Simulation summary

When Y substituting for La (site 2 of 2) in La5GaTe8 [I-4] (1 in 10) is calculated with LMBJ, the calculated widest gap near the Fermi level is 1.065 eV and the calculated gap between filled and empty levels is 1.065 eV.

When ZrTiFe2H2 [C2/m] is calculated with HSE06 hybrid DFT (remark: doubtful: the cells may be in different spin or electronic states, so their differences needn't come from the stated change), the volume is 10.2 Å³/atom.

When a 2D sheet of H3CdSI3 [P1] (1L nanosheet) is calculated with GAM, the calculated band gap is 2.83 eV.

We ran r2SCAN meta-GGA on Ge-site Pb (site 1 of 2) in Ba4Ge2O [P21/m] (1/8 substitution) and found that its density of states within about 0.4 eV of the Fermi level is 0.291 states/eV per atom.

We ran r2SCAN meta-GGA on a (001) slab of ZnTa2O6 [P42/mnm] (film thickness 13.7 Å) and found that its surface energy is 2.16 J/m2.

When Rh-site Co in Cr2Rh [Fd-3m] (1/8 substitution) is calculated with HSE06 hybrid DFT (remark: doubtful: the cells may differ in a second way, such as a distortion that only some of them made, so their differences needn't come from the stated change), the density of states within about 0.4 eV of the Fermi level is 0.397 states/eV per atom.

When the (100) surface of YIr2GaSi [P4/nmm] (4.1 Å film) is calculated with HSE06 hybrid DFT (remark: doubtful: it includes the strain energy of another functional's geometry), the surface energy is 1.73 J/m2.

We ran PET-OMAD-S (machine-learned potential) on Rb2CdSn [Cmcm] and found that its formation energy is -0.19 eV/atom.